Relaxed structures from a DFT study of the Pd3Si-terminated Fe2P-type Pd2Si(0001) / 7.4 F atoms per nm² / Pd3Si2-terminated Fe2P-type Pd2Si(0001) junction

They can include metastable forms and reference structures, such as a clean host or a free molecule. Learned potentials proposed many of the starting structures, and made any amorphous part.

The stack (F8Pd128Si64), relaxed in r2SCAN under constraints:
200
Lattice="11.2092 0 0 -5.6046 9.7074 0 0 0 39" pbc="T T F"
Si 7.473 0 6.5
Pd 1.868 0.689 6.5
Pd 5.267 1.274 6.5
Pd 9.679 1.274 6.5
Si 1.868 3.236 6.5
Pd 7.473 3.925 6.5
Pd -0.338 4.509 6.5
Pd 4.074 4.509 6.5
Si -3.736 6.472 6.5
Pd 1.868 7.16 6.5
Pd -1.531 7.745 6.5
Pd 5.267 7.745 6.5
Si 0 0 8.251
Si 3.736 0 8.251
Pd 7.473 1.713 8.251
Pd 0.385 2.379 8.251
Pd 3.352 2.379 8.251
Si -1.868 3.236 8.251
Si 5.605 3.236 8.251
Pd 1.868 4.949 8.251
Pd -2.253 5.615 8.251
Pd 5.989 5.615 8.251
Si 0 6.472 8.251
Si 3.736 6.472 8.251
Pd -3.736 8.185 8.251
Pd 0.385 8.851 8.251
Pd 3.352 8.851 8.251
Si 7.473 0 10.001
Pd 1.868 0.689 10.001
Pd 5.267 1.274 10.001
Pd 9.679 1.274 10.001
Si 1.868 3.236 10.001
Pd 7.473 3.925 10.001
Pd -0.338 4.509 10.001
Pd 4.074 4.509 10.001
Si -3.736 6.472 10.001
Pd 1.868 7.16 10.001
Pd -1.531 7.745 10.001
Pd 5.267 7.745 10.001
Pd 3.302 2.348 11.748
Si -1.848 3.246 11.748
Si 5.589 3.227 11.687
Si 0.002 6.483 11.69
Pd -3.693 8.172 11.744
Pd 3.327 8.828 11.74
Pd 0.364 8.912 11.723
Si -5.592 9.704 11.682
Si 3.728 0.011 11.793
Pd 7.519 1.73 11.762
Pd 0.38 2.408 11.781
Pd 1.904 4.937 11.766
Pd -2.256 5.589 11.779
Pd 5.975 5.637 11.755
Si 3.734 6.472 11.974
Pd 1.65 7.176 13.428
Pd 5.322 7.911 13.441
Pd 1.812 0.68 13.509
Pd 9.733 1.148 13.513
Pd 5.337 1.392 13.472
Pd 4.167 4.343 13.459
Si 7.459 6.44 13.514
Pd -1.457 7.71 13.485
Si 1.881 9.689 13.511
Si 1.871 3.279 13.612
Pd 7.381 3.938 13.555
Pd -0.242 4.626 13.557
Si -1.88 3.255 15.07
Pd 3.308 2.303 15.246
Pd 0.304 2.419 15.247
Si 5.599 3.243 15.193
Pd 2.051 5.144 15.24
Pd 5.86 5.718 15.213
Pd -3.678 8.116 15.153
Si 5.563 9.691 15.166
Pd 7.606 1.676 15.256
Pd -2.197 5.581 15.287
Si 0.023 6.551 15.259
Pd 3.281 8.629 15.275
Pd 0.37 9.006 15.264
Si -1.894 9.705 15.348
Si 3.647 6.47 16.485
Pd 1.556 0.541 16.858
Pd 7.324 3.988 16.918
Pd -1.532 7.806 16.911
Pd 5.445 7.911 16.913
Pd 9.774 0.956 17.046
Pd 5.493 1.583 17.02
Pd 4.279 4.232 16.96
Si -3.673 6.434 17.011
Pd 1.469 7.247 17.086
Si 7.481 0.014 17.161
F 0.477 3.932 17.282
F 3.185 1.328 18.39
F 2.54 4.038 18.621
Si 5.562 9.551 18.643
Si 5.753 3.318 18.698
Pd -3.586 8.108 18.75
Pd 7.757 1.87 18.819
F 0.702 5.625 18.847
Pd 5.911 5.827 18.759
Pd 3.36 8.441 18.77
Pd 0.158 9.09 18.771
Si 0.91 3.971 18.874
F 0.827 2.342 18.971
F -1.005 3.968 19.241
Si 3.603 0.156 19.475
Si 7.437 0.003 20.448
Pd 9.798 0.867 20.415
Pd 4.243 4.21 20.442
Pd 1.447 7.32 20.447
Pd 5.495 1.582 20.452
Si 9.334 3.223 20.516
F 1.084 4.031 20.534
Pd 7.163 4.113 20.543
Si 3.736 6.565 20.526
Pd -1.514 7.615 20.526
F 2.565 0.764 20.62
Si -3.663 6.533 20.647
Pd 5.568 8.092 20.567
Pd -2.004 5.201 22.087
Si -0.064 0.119 22.248
Pd 7.724 1.784 22.217
Si 5.568 3.271 22.211
Si 0.015 6.574 22.17
Pd -0.287 2.648 22.282
Pd 2.37 5.461 22.331
Pd 5.657 5.86 22.259
Pd 3.31 8.502 22.26
Pd 0.174 9.125 22.296
Pd 3.405 2.141 22.363
Pd -3.544 8.349 22.373
Si 3.704 0.078 23.839
Si 1.882 3.344 23.894
Pd 7.138 4.131 23.901
Pd -1.487 7.397 23.945
Pd 1.44 0.967 23.959
Pd 5.577 1.605 24.039
Si -1.833 3.332 24.043
Pd 4.164 4.19 24.027
Pd 0.045 4.86 23.966
Si -3.774 6.54 24.025
Pd 5.51 8.076 24.034
Si 7.429 0.074 24.104
Pd 9.678 0.91 24.064
Si 3.695 6.54 24.083
Pd 1.444 7.408 24.094
Si 5.612 3.323 25.745
Pd -2.219 5.274 25.72
Pd 5.655 5.855 25.749
Si -0.044 6.544 25.748
Pd -3.395 8.544 25.722
Si 0.008 0.095 25.75
Pd 3.35 2.059 25.758
Pd 7.787 2.058 25.766
Pd 0.005 2.647 25.755
Pd 2.185 5.236 25.769
Pd 3.374 8.514 25.801
Pd -0.094 9.106 25.764
Si 3.719 0.086 27.501
Si 7.455 0.086 27.501
Pd 1.466 0.942 27.501
Pd 9.708 0.942 27.501
Pd 5.587 1.609 27.501
Si -1.886 3.322 27.501
Si 1.85 3.322 27.501
Pd 4.103 4.178 27.501
Pd 7.07 4.178 27.501
Pd -0.018 4.844 27.501
Si -3.754 6.557 27.501
Si 3.719 6.557 27.501
Pd -1.501 7.414 27.501
Pd 1.466 7.414 27.501
Pd 5.587 8.08 27.501
Si -0.018 0.086 29.252
Pd 3.381 2.048 29.252
Pd 7.793 2.048 29.252
Pd -0.018 2.633 29.252
Si 5.587 3.322 29.252
Pd -2.224 5.284 29.252
Pd 2.188 5.284 29.252
Pd 5.587 5.869 29.252
Si -0.018 6.557 29.252
Pd -3.417 8.52 29.252
Pd 3.381 8.52 29.252
Pd -0.018 9.104 29.252
Si 3.719 0.086 31.002
Si 7.455 0.086 31.002
Pd 1.466 0.942 31.002
Pd 9.708 0.942 31.002
Pd 5.587 1.609 31.002
Si -1.886 3.322 31.002
Si 1.85 3.322 31.002
Pd 4.103 4.178 31.002
Pd 7.07 4.178 31.002
Pd -0.018 4.844 31.002
Si -3.754 6.557 31.002
Si 3.719 6.557 31.002
Pd -1.501 7.414 31.002
Pd 1.466 7.414 31.002
Pd 5.587 8.08 31.002

The stack (F8Pd130Si65), relaxed in r2SCAN under constraints:
203
Lattice="11.2092 0 0 -5.6046 9.7074 0 0 0 39" pbc="T T F"
Si 7.473 0 6.5
Pd 1.868 0.689 6.5
Pd 5.267 1.274 6.5
Pd 9.679 1.274 6.5
Si 1.868 3.236 6.5
Pd 7.473 3.925 6.5
Pd -0.338 4.509 6.5
Pd 4.074 4.509 6.5
Si -3.736 6.472 6.5
Pd 1.868 7.16 6.5
Pd -1.531 7.745 6.5
Pd 5.267 7.745 6.5
Si 0 0 8.251
Si 3.736 0 8.251
Pd 7.473 1.713 8.251
Pd 0.385 2.379 8.251
Pd 3.352 2.379 8.251
Si -1.868 3.236 8.251
Si 5.605 3.236 8.251
Pd 1.868 4.949 8.251
Pd -2.253 5.615 8.251
Pd 5.989 5.615 8.251
Si 0 6.472 8.251
Si 3.736 6.472 8.251
Pd -3.736 8.185 8.251
Pd 0.385 8.851 8.251
Pd 3.352 8.851 8.251
Si 7.473 0 10.001
Pd 1.868 0.689 10.001
Pd 5.267 1.274 10.001
Pd 9.679 1.274 10.001
Si 1.868 3.236 10.001
Pd 7.473 3.925 10.001
Pd -0.338 4.509 10.001
Pd 4.074 4.509 10.001
Si -3.736 6.472 10.001
Pd 1.868 7.16 10.001
Pd -1.531 7.745 10.001
Pd 5.267 7.745 10.001
Si 0.012 0 11.729
Pd 7.521 1.716 11.739
Pd 3.315 2.372 11.733
Si -1.85 3.228 11.706
Si 5.605 3.233 11.691
Si 0 6.482 11.716
Pd -3.71 8.17 11.719
Pd 0.374 8.902 11.735
Pd 0.38 2.397 11.768
Pd 1.877 4.94 11.793
Pd -2.259 5.569 11.76
Pd 5.978 5.622 11.772
Si 3.729 6.467 11.824
Pd 3.339 8.84 11.766
Si 3.733 0.016 11.872
Pd 1.842 0.644 13.449
Pd 5.329 1.445 13.432
Pd -1.475 7.679 13.419
Si 7.429 0.016 13.518
Pd 9.699 1.217 13.544
Pd 7.403 3.894 13.547
Pd 4.153 4.349 13.525
Si -3.708 6.49 13.489
Pd 1.703 7.202 13.492
Pd 5.318 7.846 13.475
Si 1.906 3.197 13.58
Pd -0.32 4.504 13.587
Si -1.833 3.222 15.079
Si -0.03 6.573 15.131
Pd 0.447 2.285 15.212
Si 5.601 3.199 15.214
Pd 1.941 4.993 15.191
Pd 5.993 5.69 15.162
Pd -3.647 8.167 15.219
Pd 3.282 8.78 15.227
Pd 0.219 9.029 15.248
Si 5.56 9.633 15.177
Pd 7.551 1.664 15.282
Pd 3.335 2.238 15.314
Pd -2.274 5.6 15.26
Si 3.736 6.438 15.533
Si 3.664 0.097 16.159
F -1.541 3.121 16.728
Pd 4.293 4.406 16.854
Pd 1.682 7.218 16.861
Pd 1.417 0.4 17.044
Pd 7.138 3.938 17.011
Pd -1.555 7.698 16.994
Pd 5.321 7.679 16.995
Pd 5.494 1.522 17.094
Si 7.416 6.37 17.076
F 0.502 4.322 17.188
Si 1.869 9.668 17.156
Pd 9.781 0.599 17.358
Si 0.564 5.662 18.055
F 2.678 3.516 18.362
F -1.005 5.842 18.416
F 0.519 2.359 18.51
Pd 3.529 0.578 18.723
Si 5.734 3.143 18.84
Pd 0.34 8.82 18.836
Pd -3.618 7.839 18.922
Si 5.521 9.163 18.918
Pd 7.672 1.608 18.97
Pd 5.952 5.585 18.957
Pd 3.301 8.085 19.045
Si 1.982 2.271 19.143
F 1.064 5.103 19.465
F -1.196 3.71 19.56
Pd 9.735 0.588 20.609
Pd 5.474 1.323 20.621
F 1.796 3.048 20.564
Si 1.825 9.452 20.638
Pd 1.445 0.345 20.652
Pd 4.265 3.941 20.652
Pd -1.523 7.077 20.722
Si 9.339 2.94 20.784
Pd 7.112 3.76 20.808
Si 3.655 6.246 20.811
Pd 1.396 7.098 20.779
Pd 5.504 7.667 20.843
Si 7.468 6.158 20.894
Si -1.869 9.37 20.892
Pd 7.658 1.401 22.448
Pd -2.068 4.807 22.409
Si -0.031 6.178 22.44
Pd -0.268 2.3 22.515
Si 5.529 2.876 22.464
Pd -3.458 8.108 22.533
Pd 3.282 8.242 22.504
Pd -0.042 8.79 22.499
Si 5.502 9.505 22.462
Pd 3.435 1.482 22.556
Pd 2.291 5.097 22.553
Pd 5.621 5.473 22.556
Si 1.843 2.94 24.078
Pd 1.396 0.588 24.207
Pd 7.106 3.738 24.166
Pd 4.087 3.767 24.209
Pd 0.034 4.488 24.227
Si 7.413 6.156 24.227
Pd -1.528 7.012 24.222
Pd 5.524 7.723 24.214
Pd 9.664 0.565 24.311
Pd 5.574 1.236 24.325
Si 9.356 2.962 24.294
Si 3.68 6.183 24.264
Pd 1.405 7.085 24.282
Si -1.926 9.409 24.287
Si 1.82 9.432 24.346
Pd 3.32 1.689 25.989
Pd 7.778 1.69 26.028
Pd -0.019 2.272 26.002
Si 5.57 2.969 25.982
Pd -2.235 4.883 25.971
Pd 2.194 4.915 25.991
Pd 5.587 5.482 25.95
Si -0.043 6.17 25.987
Pd -3.446 8.143 25.968
Pd 3.364 8.119 26.017
Pd -0.099 8.721 26.019
Si 5.578 9.414 25.987
Pd 1.441 0.563 27.738
Pd 9.683 0.563 27.738
Pd 5.562 1.229 27.738
Si 1.825 2.942 27.738
Si 9.298 2.942 27.738
Pd 4.078 3.799 27.738
Pd 7.045 3.799 27.738
Pd -0.043 4.465 27.738
Si 3.694 6.178 27.738
Si 7.43 6.178 27.738
Pd -1.526 7.034 27.738
Pd 1.441 7.034 27.738
Pd 5.562 7.701 27.738
Si -1.911 9.414 27.738
Si 1.825 9.414 27.738
Pd 3.356 1.669 29.489
Pd 7.768 1.669 29.489
Pd -0.043 2.253 29.489
Si 5.562 2.942 29.489
Pd -2.249 4.904 29.489
Pd 2.163 4.904 29.489
Pd 5.562 5.489 29.489
Si -0.043 6.178 29.489
Pd -3.442 8.14 29.489
Pd 3.356 8.14 29.489
Pd -0.043 8.725 29.489
Si 5.562 9.414 29.489
Pd 1.441 0.563 31.239
Pd 9.683 0.563 31.239
Pd 5.562 1.229 31.239
Si 1.825 2.942 31.239
Si 9.298 2.942 31.239
Pd 4.078 3.799 31.239
Pd 7.045 3.799 31.239
Pd -0.043 4.465 31.239
Si 3.694 6.178 31.239
Si 7.43 6.178 31.239
Pd -1.526 7.034 31.239
Pd 1.441 7.034 31.239
Pd 5.562 7.701 31.239
Si -1.911 9.414 31.239
Si 1.825 9.414 31.239

The stack (F8Pd128Si64), relaxed in r2SCAN under constraints:
200
Lattice="11.2092 0 0 -5.6046 9.7074 0 0 0 39" pbc="T T F"
Si 7.473 0 6.5
Pd 1.868 0.689 6.5
Pd 5.267 1.274 6.5
Pd 9.679 1.274 6.5
Si 1.868 3.236 6.5
Pd 7.473 3.925 6.5
Pd -0.338 4.509 6.5
Pd 4.074 4.509 6.5
Si -3.736 6.472 6.5
Pd 1.868 7.16 6.5
Pd -1.531 7.745 6.5
Pd 5.267 7.745 6.5
Si 0 0 8.251
Si 3.736 0 8.251
Pd 7.473 1.713 8.251
Pd 0.385 2.379 8.251
Pd 3.352 2.379 8.251
Si -1.868 3.236 8.251
Si 5.605 3.236 8.251
Pd 1.868 4.949 8.251
Pd -2.253 5.615 8.251
Pd 5.989 5.615 8.251
Si 0 6.472 8.251
Si 3.736 6.472 8.251
Pd -3.736 8.185 8.251
Pd 0.385 8.851 8.251
Pd 3.352 8.851 8.251
Si 7.473 0 10.001
Pd 1.868 0.689 10.001
Pd 5.267 1.274 10.001
Pd 9.679 1.274 10.001
Si 1.868 3.236 10.001
Pd 7.473 3.925 10.001
Pd -0.338 4.509 10.001
Pd 4.074 4.509 10.001
Si -3.736 6.472 10.001
Pd 1.868 7.16 10.001
Pd -1.531 7.745 10.001
Pd 5.267 7.745 10.001
Pd 7.482 1.729 11.716
Pd 3.331 2.368 11.744
Si -1.842 3.231 11.721
Si 5.595 3.236 11.698
Pd -3.708 8.166 11.749
Pd 0.359 8.896 11.736
Si -5.582 9.692 11.722
Si 3.726 0.007 11.753
Pd 0.419 2.359 11.755
Pd 1.883 4.943 11.798
Pd -2.263 5.597 11.779
Pd 5.981 5.62 11.768
Si -0.008 6.477 11.753
Si 3.735 6.474 11.757
Pd 3.352 8.849 11.771
Pd 9.655 1.325 13.443
Si 7.419 0.072 13.495
Pd 1.928 0.647 13.533
Pd 5.33 1.412 13.501
Pd 7.4 3.887 13.548
Pd -0.372 4.432 13.498
Pd 4.151 4.369 13.53
Si -3.712 6.442 13.528
Pd 1.726 7.238 13.464
Pd -1.48 7.727 13.517
Pd 5.333 7.8 13.487
Si 1.889 3.17 13.577
Pd 1.892 5.067 15.037
Si 9.348 3.194 15.097
Si 3.735 6.531 15.085
Pd 3.359 8.876 15.111
Pd 5.915 5.618 15.232
Si -0.024 6.584 15.237
Pd -3.681 8.124 15.248
Si -5.549 9.67 15.227
Pd 0.355 2.303 15.257
Pd 3.352 2.332 15.334
Si 5.581 3.176 15.284
Pd -2.223 5.537 15.285
Pd 0.367 8.989 15.322
Pd 7.56 1.673 15.364
Si 3.734 0.017 15.538
Pd 1.94 7.188 16.797
F 0.71 4.214 16.927
Pd 5.295 7.776 16.904
Pd 7.155 3.903 16.972
Si 7.435 6.354 17.016
Pd -1.506 7.711 16.955
Pd 1.803 0.559 17.065
Pd 9.889 0.889 17.1
Si 2.035 9.628 17.104
Pd 5.341 1.45 17.216
F 2.31 2.805 17.928
F 2.718 5.144 18.003
Si 1.469 4.151 18.408
F -1.88 4.372 18.442
F 0.023 2.925 18.738
Pd -3.614 7.96 18.706
Pd 0.449 8.848 18.659
Si 5.665 9.494 18.691
Pd 7.765 1.738 18.839
Si 5.726 3.242 18.778
Pd 5.894 5.689 18.837
Si -1.819 9.576 18.838
F 0.526 5.392 18.939
Pd 3.383 8.43 18.865
Si -1.547 3.102 19.386
F 1.89 3.801 19.975
Pd 5.258 1.336 20.223
Pd 1.816 0.63 20.254
Pd 9.887 0.866 20.43
Pd 4.206 4.027 20.511
Pd 1.491 7.153 20.485
Pd -1.47 7.542 20.454
Si 1.844 9.585 20.49
Pd 7.184 3.926 20.598
Si -3.659 6.416 20.602
Si 3.793 6.43 20.621
Pd 5.604 7.956 20.589
F -0.958 3.931 20.663
Pd 7.681 1.619 22.143
Si 0.183 0.053 22.152
Si 5.584 3.009 22.151
Pd 5.724 5.695 22.24
Si 0.004 6.51 22.179
Pd 3.343 8.475 22.188
Pd 3.399 1.844 22.316
Pd 0.204 2.455 22.307
Pd -2.248 5.411 22.286
Pd -3.377 8.325 22.306
Pd 0.156 9.023 22.264
Pd 2.356 5.301 22.364
Si -1.774 3.195 23.818
Si 1.954 3.209 23.847
Pd 9.782 0.828 23.925
Pd 7.18 3.947 23.871
Pd 0.049 4.742 23.91
Pd 5.592 7.966 23.92
Si -1.82 9.68 23.91
Pd 1.54 0.78 24.047
Pd 4.231 4.029 23.961
Si -3.7 6.421 23.989
Si 3.789 6.407 24.005
Pd -1.389 7.346 24.034
Pd 1.532 7.315 24.049
Pd 5.643 1.472 24.066
Si 1.926 9.679 24.064
Pd 7.899 1.929 25.738
Pd 3.422 1.959 25.739
Pd 0.028 2.526 25.722
Si 5.692 3.211 25.718
Pd -2.155 5.126 25.692
Pd 2.25 5.095 25.704
Pd 5.729 5.735 25.685
Si 0.058 6.396 25.722
Pd -3.381 8.332 25.735
Pd 3.463 8.412 25.737
Si -5.573 9.663 25.713
Pd 0.055 8.982 25.782
Pd 1.544 0.809 27.472
Pd 9.786 0.809 27.472
Pd 5.665 1.476 27.472
Si -1.808 3.189 27.472
Si 1.929 3.189 27.472
Pd 4.181 4.045 27.472
Pd 7.148 4.045 27.472
Pd 0.06 4.711 27.472
Si -3.676 6.424 27.472
Si 3.797 6.424 27.472
Pd -1.423 7.281 27.472
Pd 1.544 7.281 27.472
Pd 5.665 7.947 27.472
Si -1.808 9.66 27.472
Si 1.929 9.66 27.472
Pd 3.459 1.915 29.222
Pd 7.871 1.915 29.222
Pd 0.06 2.5 29.222
Si 5.665 3.189 29.222
Pd -2.145 5.151 29.222
Pd 2.266 5.151 29.222
Pd 5.665 5.736 29.222
Si 0.06 6.424 29.222
Pd -3.338 8.387 29.222
Pd 3.459 8.387 29.222
Pd 0.06 8.971 29.222
Si -5.544 9.66 29.222
Pd 1.544 0.809 30.973
Pd 9.786 0.809 30.973
Pd 5.665 1.476 30.973
Si -1.808 3.189 30.973
Si 1.929 3.189 30.973
Pd 4.181 4.045 30.973
Pd 7.148 4.045 30.973
Pd 0.06 4.711 30.973
Si -3.676 6.424 30.973
Si 3.797 6.424 30.973
Pd -1.423 7.281 30.973
Pd 1.544 7.281 30.973
Pd 5.665 7.947 30.973
Si -1.808 9.66 30.973
Si 1.929 9.66 30.973

The stack (F8Pd130Si65), relaxed in r2SCAN under constraints:
203
Lattice="11.2092 0 0 -5.6046 9.7074 0 0 0 39" pbc="T T F"
Si 7.473 0 6.5
Pd 1.868 0.689 6.5
Pd 5.267 1.274 6.5
Pd 9.679 1.274 6.5
Si 1.868 3.236 6.5
Pd 7.473 3.925 6.5
Pd -0.338 4.509 6.5
Pd 4.074 4.509 6.5
Si -3.736 6.472 6.5
Pd 1.868 7.16 6.5
Pd -1.531 7.745 6.5
Pd 5.267 7.745 6.5
Si 0 0 8.251
Si 3.736 0 8.251
Pd 7.473 1.713 8.251
Pd 0.385 2.379 8.251
Pd 3.352 2.379 8.251
Si -1.868 3.236 8.251
Si 5.605 3.236 8.251
Pd 1.868 4.949 8.251
Pd -2.253 5.615 8.251
Pd 5.989 5.615 8.251
Si 0 6.472 8.251
Si 3.736 6.472 8.251
Pd -3.736 8.185 8.251
Pd 0.385 8.851 8.251
Pd 3.352 8.851 8.251
Si 7.473 0 10.001
Pd 1.868 0.689 10.001
Pd 5.267 1.274 10.001
Pd 9.679 1.274 10.001
Si 1.868 3.236 10.001
Pd 7.473 3.925 10.001
Pd -0.338 4.509 10.001
Pd 4.074 4.509 10.001
Si -3.736 6.472 10.001
Pd 1.868 7.16 10.001
Pd -1.531 7.745 10.001
Pd 5.267 7.745 10.001
Pd 7.516 1.718 11.748
Pd 3.298 2.351 11.749
Si -1.856 3.23 11.705
Si 5.584 3.231 11.675
Si 0.001 6.48 11.688
Pd -3.687 8.179 11.724
Pd 0.365 8.911 11.739
Si -5.585 9.701 11.688
Pd 0.376 2.407 11.761
Pd 1.906 4.933 11.787
Pd -2.271 5.569 11.773
Pd 5.97 5.644 11.769
Pd 3.335 8.819 11.753
Si 3.735 0.019 11.896
Si 3.737 6.465 11.898
Pd -1.478 7.674 13.44
Pd 1.768 0.67 13.498
Pd 9.733 1.148 13.487
Pd 5.34 1.449 13.474
Pd 7.322 3.912 13.531
Pd 4.189 4.299 13.517
Pd -0.271 4.572 13.534
Si -3.733 6.503 13.515
Pd 1.694 7.195 13.455
Pd 5.38 7.918 13.476
Si 1.836 9.704 13.522
Si 1.867 3.192 13.604
Si 9.326 3.233 14.842
Si -0.005 6.555 15.085
Si 5.588 3.181 15.247
Pd 1.971 5.013 15.195
Pd -2.261 5.555 15.247
Pd 5.946 5.699 15.216
Pd 3.332 8.718 15.193
Si 5.597 9.683 15.222
Pd 7.618 1.665 15.286
Pd 3.26 2.273 15.332
Pd 0.284 2.38 15.284
Pd -3.6 8.185 15.253
Pd 0.238 9.008 15.257
Si 3.754 6.393 15.899
Si 3.688 0.107 16.053
Pd 7.214 3.895 16.948
Pd 1.711 7.222 16.858
Pd 4.286 4.241 16.957
Pd 5.396 7.817 16.976
Pd 1.462 0.525 17.051
Pd 5.482 1.509 17.083
Si 7.46 6.366 17.067
Pd -1.558 7.548 17.061
Si 1.917 9.665 17.085
Pd 9.785 0.76 17.212
F -0.105 4.711 17.22
Si 0.002 6.135 17.982
F 2.133 4.615 18.436
F -2.169 4.285 18.644
Pd 3.726 0.169 18.693
F -0.246 2.761 18.672
Si 5.659 3.192 18.821
Pd 0.527 8.775 18.807
Pd 7.652 1.603 18.914
F 2.224 2.237 18.905
Pd 5.914 5.639 18.869
Pd -3.668 7.873 18.897
Si 5.557 9.349 18.873
Pd 3.362 8.138 18.964
Si -1.677 2.913 19.372
F -0.075 5.538 19.48
Si 2.441 3.635 19.663
Pd 9.713 0.664 20.6
Pd 5.489 1.416 20.613
F 1.168 3.678 20.62
Pd -1.496 7.318 20.63
Pd 1.406 0.538 20.701
Pd 4.334 4.08 20.73
Si 1.833 9.556 20.708
F -1.299 3.607 20.793
Pd 7.109 3.855 20.776
Si 7.436 6.283 20.787
Si 3.678 6.363 20.773
Pd 1.459 7.199 20.831
Pd 5.511 7.809 20.789
Si -1.928 9.582 21.026
Pd 7.705 1.535 22.504
Pd 3.435 1.795 22.513
Si 5.669 2.994 22.5
Si -0.06 6.415 22.484
Pd -3.454 8.176 22.504
Pd 3.352 8.368 22.544
Pd -0.028 8.945 22.507
Si 5.546 9.589 22.472
Pd 0.008 2.332 22.613
Pd -2.317 5.332 22.561
Pd 2.345 5.251 22.604
Pd 5.783 5.646 22.572
Si 1.881 3.113 24.081
Si 9.391 3.107 24.11
Pd 1.508 0.688 24.234
Pd 4.169 3.949 24.215
Pd 7.157 3.872 24.23
Pd 0.007 4.661 24.175
Pd 9.731 0.734 24.31
Si 3.748 6.347 24.277
Pd 1.461 7.248 24.303
Pd -1.454 7.272 24.334
Pd 5.593 7.878 24.266
Si -1.871 9.614 24.347
Pd 5.597 1.391 24.355
Si 7.489 6.328 24.351
Si 1.877 9.597 24.382
Pd 3.351 1.903 26.011
Pd 0.056 2.455 25.999
Si 5.616 3.133 26.014
Pd -2.174 5.046 25.997
Pd 2.21 5.031 25.978
Pd 5.641 5.645 25.987
Si 0.022 6.312 26.01
Pd -3.405 8.304 26.039
Pd 3.421 8.299 26.035
Si 5.632 9.602 26.012
Pd 7.836 1.838 26.059
Pd 0.021 8.899 26.079
Pd 1.497 0.734 27.766
Pd 9.74 0.734 27.766
Pd 5.619 1.401 27.766
Si 1.882 3.114 27.766
Si 9.355 3.114 27.766
Pd 4.135 3.97 27.766
Pd 7.102 3.97 27.766
Pd 0.014 4.636 27.766
Si 3.75 6.349 27.766
Si 7.487 6.349 27.766
Pd -1.47 7.206 27.766
Pd 1.497 7.206 27.766
Pd 5.619 7.872 27.766
Si -1.854 9.585 27.766
Si 1.882 9.585 27.766
Pd 3.413 1.84 29.516
Pd 7.824 1.84 29.516
Pd 0.014 2.425 29.516
Si 5.619 3.114 29.516
Pd -2.192 5.076 29.516
Pd 2.22 5.076 29.516
Pd 5.619 5.661 29.516
Si 0.014 6.349 29.516
Pd -3.385 8.312 29.516
Pd 3.413 8.312 29.516
Pd 0.014 8.896 29.516
Si 5.619 9.585 29.516
Pd 1.497 0.734 31.267
Pd 9.74 0.734 31.267
Pd 5.619 1.401 31.267
Si 1.882 3.114 31.267
Si 9.355 3.114 31.267
Pd 4.135 3.97 31.267
Pd 7.102 3.97 31.267
Pd 0.014 4.636 31.267
Si 3.75 6.349 31.267
Si 7.487 6.349 31.267
Pd -1.47 7.206 31.267
Pd 1.497 7.206 31.267
Pd 5.619 7.872 31.267
Si -1.854 9.585 31.267
Si 1.882 9.585 31.267
